First-principles data

The removal of one surface atom as SiF2(g) on mixed Cl/F-terminated Si(111), made from the one-Cl-per-top-Si-atom surface by replacing 2.6 Cl per nm² with F (cell area 1.15 nm²) was studied in RPBE//r2SCAN+rVV10 (remark: not checked against measurements; an upper bound), where its removal energy (at the easiest site found, with any ligands taken from the surface) equals 4.48 eV.